First-principles data

compound	case	method	electron affinity [eV]
CrOCl	sheet, uniaxially strained in-plane by +1%, normal to a shortest lattice vector	LAK	4.9